Computed values

HfNb2N [P4/nmm], (101)-oriented surface, 9.3 Å thin film; DFT-r2SCAN; surface energy 2.4 J m⁻²
Ag5BiTe6 [C2/m], (010)-oriented surface, 6.2 Å thin film; r2SCAN+SOC (remark: doubtful: it includes the strain energy of another functional's geometry); surface energy 0.5 J m⁻²
SrCaCr2O8 [I-4m2], (100)-oriented surface, 7.4 Å thin film; DFT-PBEsol; surface energy 0.3 J m⁻²
MgCdSSe [Cm], (010)-oriented surface, 8.3 Å thin film; DFT (LDA) (remark: doubtful: it includes the strain energy of another functional's geometry); surface energy 0.5 J m⁻²
ZrRuRhGa [F-43m], (110)-oriented surface, 6.6 Å thin film; rev-vdW-DF2 (remark: doubtful: it includes the strain energy of another functional's geometry); surface energy 2.2 J m⁻²
Hf3RhPd2Al3 [P-62m], (10-10) surface, 6.2 Å film; DFT-r2SCAN; surface energy 2.1 J m⁻²
NbRh8 [I4/mmm], (001)-oriented surface, 7.6 Å thin film; HSE12s (remark: doubtful: it includes the strain energy of another functional's geometry); surface energy 2.9 J m⁻²
CaPdPtGe2 [I-4m2], (100)-oriented surface, 4.3 Å thin film; r2SCAN+SOC; surface energy 1.0 J m⁻²
Zr2PtGa2 [P4/mbm], (100)-oriented surface, 16.2 Å thin film; HISS (remark: doubtful: it includes the strain energy of another functional's geometry); surface energy 2.2 J m⁻²
Ca4GeS5 [I4], (100) surface, 13.3 Å film; DFT-r2SCAN; surface energy 0.6 J m⁻²
NbCu2 [P6/mmm], (10-11) surface, 10.5 Å film; r2SCAN+D3(BJ)-ATM; surface energy 2.4 J m⁻²
Ti2Nb2CN3 [C2/m], (010) surface, 7.6 Å film; DFT-HSE06 (remark: doubtful: it includes the strain energy of another functional's geometry); surface energy 2.9 J m⁻²
Zr3B4 [Immm], (010)-oriented surface, 8.8 Å thin film; HSEsol (remark: doubtful: it includes the strain energy of another functional's geometry); surface energy 3.5 J m⁻²
BaMg2PtAu [I4mm], (100)-oriented surface, 8.7 Å thin film; vdW-DF3-opt1 (remark: doubtful: it includes the strain energy of another functional's geometry); surface energy 0.9 J m⁻²
Fe4Pt5Ni4 [I4/m], (101) surface, 10.3 Å film; EAM (force field); surface energy 2.8 J m⁻²
Sc3Ni2Ga [P4/mmm], (110)-oriented surface, 6.7 Å thin film; DFT-HSE06 (remark: doubtful: it includes the strain energy of another functional's geometry); surface energy 1.4 J m⁻²